Simulation summary

Within revPBE, ScGaO3 (R32) is found to have an electron band mass of 0.42 mₑ.

Sc2AlN3 (Cmcm) was studied in GGA-PBEsol (remark: doubtful: the gap is so narrow that the bands may be inverted), where its electron band mass equals 0.23 mₑ.